First-principles data

At the DFT-r2SCAN level, orthorhombic YRuO₃ (Cmcm, #63) shows a crystal density of 7.07 g cm⁻³ and an atomization energy per atom of 6.22 eV per atom.
According to r2SCAN+U, triclinic CaFe₁₁O₁₆ (P1, #1) has a crystal density of 4.82 g cm⁻³ and an E_hull (compound itself excluded from the hull) of 34 meV/atom.
According to r2SCAN+rVV10, PtSi2O6 (C2/m) has a crystal density of 5.21 g cm⁻³, an E_hull (compound itself excluded from the hull) of 108 meV/atom and an atomization energy per atom of 5.80 eV per atom.
At the r2SCAN+U level, tetragonal V₂O(PO₄) shows a crystal density of 3.92 g cm⁻³, an E_hull (compound itself excluded from the hull) of -40 meV/atom and a N(E_F) of 0.06 per eV per atom.
At the DFT-r2SCAN level, BaPoO3 (R-3c) shows a crystal density of 7.72 g cm⁻³, an atomization energy per atom of 4.50 eV per atom and a N(E_F) of 0.001 per eV per atom.
At the DFT-r2SCAN level, tetragonal ScNi₂B₂ (I4/mmm, #139) shows a crystal density of 6.05 g cm⁻³, an E_hull (compound itself excluded from the hull) of 17 meV/atom, an atomization energy per atom of 5.75 eV per atom and a N(E_F) of 0.60 per eV per atom.
At the r2SCAN+rVV10 level, rhombohedral Hg₃CoO₂F₆ (R3̄m, #166) shows a crystal density of 8.32 g cm⁻³, an E_hull (compound itself excluded from the hull) of 60 meV/atom, an atomization energy per atom of 2.99 eV per atom and a N(E_F) of 0.36 per eV per atom.
At the r2SCAN+rVV10 level, trigonal NaNb₂Se₄ (P3m1, #156) shows a crystal density of 5.69 g cm⁻³, an atomization energy per atom of 4.73 eV per atom and a N(E_F) of 0.49 per eV per atom.